Computed values

According to HSE06 hybrid DFT, VW7 (P4/mmm) has a density of states within about 0.4 eV of the Fermi level of 0.303 states/eV per atom.

At the r2SCAN meta-GGA level, Ti₄RhAl₃ (P1) shows a density of states within about 0.4 eV of the Fermi level of 0.812 states/eV per atom.

At the DFT-LDA level, Y₆GeTe₃Se₂ (C2/m) shows a density of states within about 0.4 eV of the Fermi level of 0.415 states/eV per atom.

According to DFT (PBEsol), Pd₈Cu₃ (C2/m) has a density of states within about 0.4 eV of the Fermi level of 1.256 states/eV per atom.

According to optB86b-vdW+U, a neutral oxygen vacancy defect (next to 1 Cu and 2 Ir) in IrCuO₄ (I4₁md) (24-atom supercell) has a density of states within about 0.4 eV of the Fermi level of 0.587 states/eV per atom.

At the DFT (PBEsol) level, Sr5Ca2 (C2/c) shows a density of states within about 0.4 eV of the Fermi level of 1.568 states/eV per atom.

At the r2SCAN meta-GGA level, an indium-for-tin substitution in CaCuSn (Pnma) (1 out of 8) shows a density of states within about 0.4 eV of the Fermi level of 0.404 states/eV per atom.

At the r2SCAN meta-GGA level, Ru₅Rh (C2/m) shows a density of states within about 0.4 eV of the Fermi level of 0.858 states/eV per atom.

According to r2SCAN+rVV10, Y₂Pt₂Pd₄B (I4/mmm) has a density of states within about 0.4 eV of the Fermi level of 0.342 states/eV per atom.

According to DFT (PBEsol), Hf₄Fe₄Ir₂Rh₂Al₃In (Fmm2) has a density of states within about 0.4 eV of the Fermi level of 0.307 states/eV per atom and an energy of mixing from Hf2Fe2IrRhAl2 and Hf2Fe2IrRhIn2 in the P-4m2 structure of 4.221 meV/atom.

According to DFT (PBEsol), a neutral zinc vacancy defect (9-fold site) in Zn₁₃Al₂ (R3̄m) (30-atom supercell) has a density of states within about 0.4 eV of the Fermi level of 0.319 states/eV per atom.

According to HSE03, SmRuGe (P4/nmm) has a density of states within about 0.4 eV of the Fermi level of 0.722 states/eV per atom, a spin polarisation near the Fermi level of 62.73 % and a largest spin moment on one atom of 5.624 μB.

According to r2SCAN meta-GGA, YNiGa (Pnma) has a density of states within about 0.4 eV of the Fermi level of 0.648 states/eV per atom.

According to WC, La substituting for Ti in rock-salt TiC (Fm-3m) (1 in 16) has a density of states within about 0.4 eV of the Fermi level of 0.201 states/eV per atom.

At the BEEF-vdW level, α-MoGe₂ shows a density of states within about 0.4 eV of the Fermi level of 0.161 states/eV per atom.

According to HSE06 hybrid DFT, MgLaRh₄ (F4̄3m) has a density of states within about 0.4 eV of the Fermi level of 0.666 states/eV per atom.

According to HSE06 hybrid DFT, MgSc₂Au₄In (R3̄m) has a density of states within about 0.4 eV of the Fermi level of 0.388 states/eV per atom.

At the r2SCAN meta-GGA level, a neutral manganese-on-rhodium antisite defect in Mn₂IrRhCo₂Al₂ (P4̄m2) (32-atom supercell) shows a density of states within about 0.4 eV of the Fermi level of 0.595 states/eV per atom, a spin polarisation near the Fermi level of 22.55 %, a net spin moment of the cell of 37.7 μB and a largest spin moment on one atom of 3.440 μB.

At the LAK level, Ti₆Ru₇Al₁₆ (Fm3̄m) shows a density of states within about 0.4 eV of the Fermi level of 0.680 states/eV per atom.

According to HSE06 hybrid DFT, a tantalum-for-hafnium substitution in Hf₄InSn (P4/mcc) (1 out of 16) has a density of states within about 0.4 eV of the Fermi level of 0.444 states/eV per atom.

According to SG4, ZrCuGeAs (P4/nmm) has a density of states within about 0.4 eV of the Fermi level of 0.194 states/eV per atom.

According to DFT (PBEsol), Co₇Ge (Pmm2) has a density of states within about 0.4 eV of the Fermi level of 1.125 states/eV per atom, a spin polarisation near the Fermi level of -51.69 % and a largest spin moment on one atom of 1.632 μB.

According to WC, Ti₃FeN (Cmcm) has a density of states within about 0.4 eV of the Fermi level of 0.761 states/eV per atom.

According to HSE06 hybrid DFT, a neutral germanium-on-gallium antisite defect in LaZn₂GaGe (P4/nmm) (40-atom supercell) has a density of states within about 0.4 eV of the Fermi level of 0.196 states/eV per atom.